* CaIrSi3 (I4mm): DFT-r2SCAN net moment 0.00 μB per atom